DFT results

At the PBEsol level, the Na_{Sr} defect in cubic perovskite SrFeO3 [Pm-3m, No. 221] (1-in-7 replacement) shows an a of 3.769 Å, an average bond length at the dopant site (12 nearest neighbors) of 2.684 Å and an atomic volume change ΔΩ/Ω_0 of -1.120 %.

At the r2SCAN level, the Zr_{Sc} defect in Sc2CuAl [P4/mmm, No. 123] (6.25% Zr doping) shows an a of 3.237 Å, a length of lattice vector c of 6.953 Å and an atomic volume change ΔΩ/Ω_0 of -0.169 %.

According to r2SCAN, the Sn_{In} defect in In2GaAlP4 [P-4m2, No. 115] (12.5% Sn doping) has an a of 4.014 Å, a length of lattice vector c of 11.44 Å, an average bond length at the dopant site (4 nearest neighbors) of 2.582 Å and an atomic volume change ΔΩ/Ω_0 of 0.633 %.

At the r2SCAN level, Ra2MgSb2 [Ibam, No. 72] shows an a of 7.628 Å, a lattice constant b of 14.74 Å and a length of lattice vector c of 7.217 Å.